r2SCANh gives orthorhombic Ca3AlAs3 (Pnma) (elements: Al and Ca) a formation energy E_f of the most favorable Al–Ca swap defect of 1.99 eV.